DFT results

diamond cubic Si (space group Fd-3m), Pt on Si's site, charge +1, 1 unpaired electron, no free-carrier scattering by HSE06 (partly with r2SCAN force constants) + T-matrix and Boltzmann transport (remark: the same calculation in r2SCAN missed its lab check on dopants that give free carriers; leaves out scattering by the defect's spin or reorientation; rough, as its electronic state depends on the k-points) => phonon thermal conductivity at 300 K and a defect density of 1 × 10¹⁷ cm⁻³ 168 W m⁻¹ K⁻¹, lattice thermal conductivity (LTC) with 1 × 10^18 defects/cm^3 at T = 300 K 147 W m⁻¹ K⁻¹, κph (T = 300 K, n_def = 1 × 10¹⁹ cm⁻³) 99.9 W m⁻¹ K⁻¹, lattice thermal conductivity at 300 K for a defect concentration of 1 × 10²⁰ cm⁻³ 41.0 W m⁻¹ K⁻¹
InP, Si substitutional on In, 1E20 defects/cc, defect charge +1, free-carrier scattering off by PBEsol (partly with r2SCAN force constants) + T-matrix and Boltzmann transport (remark: the same calculation in r2SCAN missed its lab check on dopants that give free carriers; the defect's scattering is probably a little low) => LTC at 300 K with a 20 nm boundary MFP 3.56 W m⁻¹ K⁻¹, LTC at 300 K with a 100 nm boundary MFP 7.72 W m⁻¹ K⁻¹, LTC at 300 K with a 1000 nm boundary MFP 16.0 W m⁻¹ K⁻¹
beta-Si3N4, Sn substitutional on Si, N_defect = 1E+20 cm-3, zero defect charge by HSE06 (partly with r2SCAN force constants) + T-matrix and Boltzmann transport (remark: the same calculation in r2SCAN missed its lab check; may not be converged in the phonon mesh; this method makes the pure crystal's conductivity far too high) => in-plane (⊥ c) lattice thermal conductivity at 300 K 54.6 W m⁻¹ K⁻¹, κL ∥ c at 300 K 98.6 W m⁻¹ K⁻¹
AlN, P substitutional on Al, orientational average, P in an off-center position, net defect charge -2, free-carrier scattering omitted by PBEsol (partly with r2SCAN force constants) + T-matrix and Boltzmann transport (remark: the same calculation in r2SCAN missed its lab check on dopants that give free carriers; the defect's scattering is probably a little low; rough, as it's largely extrapolated to long waves) => 300 K lattice thermal conductivity at a defect density of 1E21 cm-3 22.2 W m⁻¹ K⁻¹
C (space group Fd-3m), O at a substitutional site, q = -1, 1 unpaired spin, defect density 1e20 cm⁻³, without phonon-carrier scattering by PBEsol (partly with r2SCAN force constants) + T-matrix and Boltzmann transport (remark: the same calculation in r2SCAN missed its lab check on dopants that give free carriers; leaves out scattering by the defect's spin or reorientation; rough, as its spin state depends on the k-points) => phonon thermal conductivity at 300 K with the defect's mass mismatch but unchanged force constants 1990 W m⁻¹ K⁻¹, phonon thermal conductivity at 300 K with defect-induced force-constant changes but no mass difference 687 W m⁻¹ K⁻¹
ZnO, P substitutional on Zn, 1E20 defects/cc, defect charge +3, free-carrier scattering off by HSE06 (partly with r2SCAN force constants) + T-matrix and Boltzmann transport (remark: the same calculation in r2SCAN missed its lab check on dopants that give free carriers; the defect's scattering is probably a little low) => in-plane (⊥ c) lattice thermal conductivity at 300 K 23.9 W m⁻¹ K⁻¹, κL ∥ c at 300 K 23.8 W m⁻¹ K⁻¹
4H-SiC (space group P63mc), Ga on C's site, 4H polytype, hexagonal (h) C site, charge +2, 3 unpaired electrons, no free-carrier scattering, 1e20 defects/cm³, averaged over directions by HSE06 (partly with r2SCAN force constants) + T-matrix and Boltzmann transport (remark: the same calculation in r2SCAN missed its lab check on dopants that give free carriers; the defect's scattering is probably a little low; leaves out scattering by the defect's spin or reorientation; from a small supercell, whose images affect the defect strongly) => phonon thermal conductivity at 300 K with defect-induced force-constant changes but no mass difference 239 W m⁻¹ K⁻¹
bixbyite In2O3 (space group Ia-3), Hf substitutional on In, indium site of C2 point symmetry, charge q = +1, scattering from mobile carriers omitted, [defect] = 1 × 10²⁶ m⁻³ by HSE06 (partly with r2SCAN force constants) + T-matrix and Boltzmann transport (remark: the same calculation in r2SCAN missed its lab check on dopants that give free carriers; the defect's scattering is probably a little low) => LTC at 300 K with a 20 nm boundary MFP 3.68 W m⁻¹ K⁻¹, LTC at 300 K with a 100 nm boundary MFP 6.02 W m⁻¹ K⁻¹, LTC at 300 K with a 1000 nm boundary MFP 9.92 W m⁻¹ K⁻¹